Calculated properties

DFT-HSE06 gives the Fe interstitial in cubic diamond (carbon) (net charge +2 e) (remark: from a small supercell, whose images affect the defect strongly) a Fe–C distance (8th to 10th nearest C atoms) of 1.93 Å and a Fe–C stretching force constant for the 8th to 10th nearest C atoms of 14.6 eV/Å².